Computed values

ScHfZr3 (space group Cm), +0.8% biaxial strain in the (001) plane by PET-OMat-S (machine-learned potential) -> energy difference ΔE with respect to the unstrained lattice 1.113 meV per atom, average in-plane stress (tensile positive) 0.945 GPa
Ruddlesden-Popper Sr2TiO4 (space group I4/mmm), [100]–[001] shear strain: +1.5% by rigid-ion Morse (force field) -> energy difference ΔE with respect to the unstrained lattice 0.472 meV per atom, shear stress σ_s 0.730 GPa
C1 Ga2 S1 (space group I-42d), -3.6% equibiaxial strain in (100) by PBEsol+D3(BJ) -> energy difference ΔE with respect to the unstrained lattice 24.93 meV per atom, average in-plane stress (tensile positive) -7.419 GPa
L12 TiRh3, uniaxially strained by +1.5% along [111] by PET-MAD-S 1.6 (machine-learned potential) -> energy difference ΔE with respect to the unstrained lattice 3.726 meV per atom, σ (uniaxial, tension positive) 5.601 GPa
Ca4AuCu (space group I422), +1% biaxial strain in the (001) plane by SevenNet-0 (machine-learned potential) -> energy difference ΔE with respect to the unstrained lattice 1.116 meV per atom, average in-plane stress (tensile positive) 0.597 GPa
Lu1 O1 P1 Zn1 (space group R-3m), uniaxially strained by -1.6% along [1-100] by r2SCAN -> energy difference ΔE with respect to the unstrained lattice 2.145 meV per atom, σ (uniaxial, tension positive) -2.736 GPa
Cu1 O1 (space group P42/mmc), uniaxially strained by -2.4% along [001] by PET-MAD-S 1.6 (machine-learned potential) -> energy difference ΔE with respect to the unstrained lattice 5.208 meV per atom, σ (uniaxial, tension positive) -6.353 GPa
CuInTe2 (space group I-42d), -1% biaxial strain in the (110) plane by PET-OMAD-S (machine-learned potential) -> energy difference ΔE with respect to the unstrained lattice 1.547 meV per atom, average in-plane stress (tensile positive) -0.833 GPa
Mg2 O3 Zn1 (space group I4/mmm), +1.6% strain along [001], no Poisson relaxation by PET-OMat-S+D3(BJ) (machine-learned potential) -> energy difference ΔE with respect to the unstrained lattice 2.051 meV per atom, σ (uniaxial, tension positive) 4.131 GPa
Mg3CdO4 (space group Pmmm), +1.5% uniaxial strain along [100] by vdW-DF3-opt1 -> energy difference ΔE with respect to the unstrained lattice 1.666 meV per atom, σ (uniaxial, tension positive) 3.542 GPa
TlSiS3 (space group P-31m), +0.5% biaxial strain in the (0001) plane by PET-OMAD-S+D3(BJ) (machine-learned potential) -> energy difference ΔE with respect to the unstrained lattice 0.384 meV per atom, average in-plane stress (tensile positive) 0.595 GPa
Al4 As2 P1 Sb1 (space group I-42m), uniaxially strained by +1% along [100] by PET-OMat-S (machine-learned potential) -> energy difference ΔE with respect to the unstrained lattice 0.544 meV per atom, σ (uniaxial, tension positive) 0.709 GPa
Cd3Hg2S5 (space group R3m), -1% uniaxial strain along [0001] by Stillinger-Weber (force field) -> energy difference ΔE with respect to the unstrained lattice 0.765 meV per atom, σ (uniaxial, tension positive) -0.979 GPa
Br2 Cl2 Cs2 Pt1 (space group Pmm2), -2% equibiaxial strain in (001) by r2SCAN -> energy difference ΔE with respect to the unstrained lattice 2.434 meV per atom, average in-plane stress (tensile positive) -0.505 GPa
Ag2 Hg1 S4 Sn1 (space group I-42m), uniaxially strained by -1% along [001] by r2SCAN -> energy difference ΔE with respect to the unstrained lattice 0.202 meV per atom, σ (uniaxial, tension positive) -0.265 GPa
Ge1 Hf2 (space group I4/mcm), uniaxially strained by +1.5% along [100] by MS0 -> energy difference ΔE with respect to the unstrained lattice 2.915 meV per atom, σ (uniaxial, tension positive) 3.287 GPa